Computed values

formula & symmetry & functional & mean bond length at the N site for 6-fold coordination [Å] & mean bond length at the P site for 6-fold coordination [Å] \\
\hline
Sc6In3P2N & C2/m & r2SCAN meta-GGA & 2.298 & 2.536 \\
Y10PN & P2/m & GGA-PBEsol & 2.435 & 2.639 \\